First-principles data

Task: estimate the r²SCAN result for Ti6SnBi2 in P-62m.
Answer: ħω_p (intraband, unscreened) 1.36 eV, minimum principal-axis bare plasma energy ħω_p,min 1.27 eV, lowest plasmon energy 16.54 eV, fraction of incident sunlight absorbed by an opaque specimen 45 %, visible light transmission (VLT) through a 10 nm film 31 % and width of the hyperbolic region 0.00 eV